DFT results

BiPh3 adsorbed on bare Cu(111) (undissociated, 0.67 molecules/nm²) was studied in r²SCAN+rVV10 (remark: at best metastable, as a reacted form is lower in r2SCAN+rVV10), where its closest bonding distance of adsorbate Bi to surface Cu equals 2.66 angstrom.